Crystal	Space group	System	Functional	Remark	Result
amorphous ZrF4	-	reaction Zr* + 4 F* + 4 Hhfac(g) → Zr vacancy + Zr(hfac)4(g) + 4 HF(g) at a top Zr atom (originally bonded to 6 F), 1.39 nm² cell	r²SCAN+rVV10	this method missed its lab check on which materials etch; one site of one small amorphous model	overall reaction energy per atom removed 2.37 eV
hydroxyl-covered monoclinic ZrO2(-111) with a bridging OH density of 4.5 × 10¹⁴ cm⁻²	-	surface Zr atom (bonded to 6 O; 1.4 Å below the adsorbate-free surface's top heavy atom) beside intact adsorbed NH3, adsorption density 0.75 nm⁻²	HSE06 ΔSCF on r²SCAN+rVV10 geometries	its lab check passed, but had no case like this; a bond of the surface opens; less sure for a transition metal in a compound	core-level Zr 3d5/2 binding-energy shift (relative to the substrate's own line) 0.39 eV
α-quartz silica	P3_221	C atom occupying an O lattice site paired with an O vacancy, spin magnetic moments of 1 and 0 μB in charge states -1 and -2, respectively	r2SCAN	such values missed their lab check	emission width at 0 K (hole capture at charge -2) 0.66 eV
monoclinic hafnium oxide	P2_1/c	W atom occupying a Hf lattice site paired with an Y atom occupying a Hf lattice site, ground-state structure at each charge state q	DD-r²SCAN	the supercell may bias an open shell's anisotropy; not checked against measurements	slope of the formation energy with tensile biaxial strain in the (001) plane (charge -1, Fermi level at the valence band top) -114 meV/%; slope of the formation energy with tensile strain under uniaxial stress along [100] (charge -1, Fermi level at the valence band top) -80 meV/%